First-principles data

amorphous In-Ga oxide (In:Ga = 1:2), O atom (bonded to 2 In and 2 Ga; to 1 In and 2 Ga without the defect; 2.49 Å from the defect) at an O vacancy holding one H (charge -1; as H on metal; the missing O was bonded to 2 In and 1 Ga; nearest metals In at 1.9 Å, In at 1.9 Å, Ga at 1.9 Å, In at 3.3 Å and Ga at 3.5 Å)
functional: DFT-r2SCAN
remark: such values missed their lab check; a learned potential made the glass; metals trap two of the electrons, and in HSE06 such forms are almost never as stable as charge +1
quadrupole coupling C_Q of ¹⁷O: 1.63 MHz
field-gradient asymmetry η: 0.69

a-InGaZnO4 at a low density of 5.53 g/cm³, O atom (bonded to 1 In and 2 Ga; 3.35 Å from the defect) at an O vacancy with one H 2.7 Å away (charge -1; as H on metal; the missing O was bonded to 2 In and 1 Zn; the metals nearest to the vacant site are Zn at 1.7 Å, In at 1.7 Å, In at 2.3 Å, Zn at 3.2 Å and In at 3.3 Å)
functional: LAK on r2SCAN geometries
remark: such values missed their lab check; a learned potential made the glass; metals trap two of the electrons, and in HSE06 such forms are almost never as stable as charge +1
quadrupole coupling C_Q of ¹⁷O: 3.45 MHz

amorphous indium gallium zinc oxide with an atomic ratio of In:Ga:Zn = 3:2:1, O atom (bonded to 2 In and 1 Ga; 3.11 Å from the defect) at an O vacancy (charge 0; the missing O was bonded to 1 In, 1 Ga and 1 Zn; nearest metals Zn at 1.6 Å, Ga at 1.6 Å, In at 2.2 Å, Ga at 3.2 Å and Ga at 3.7 Å)
functional: DFT-r2SCAN
remark: such values missed their lab check; a learned potential made the glass
quadrupole coupling C_Q of ¹⁷O: 4.33 MHz
field-gradient asymmetry η: 0.49

amorphous indium gallium zinc oxide with an atomic ratio of In:Ga:Zn = 1:3:6, O atom (bonded to 1 In, 2 Ga and 1 Zn; 2.99 Å from the defect) at an O vacancy with one H 2.9 Å away (charge -1; as H on metal; the missing O was bonded to 1 Ga and 2 Zn; the metals nearest to the vacant site are Ga at 1.5 Å, Zn at 1.7 Å, Zn at 1.8 Å, Zn at 2.7 Å and Ga at 3.3 Å)
functional: DFT-r2SCAN
remark: such values missed their lab check; a learned potential made the glass; metals trap two of the electrons, and in HSE06 such forms are almost never as stable as charge +1
quadrupole coupling C_Q of ¹⁷O: 3.71 MHz
field-gradient asymmetry η: 0.66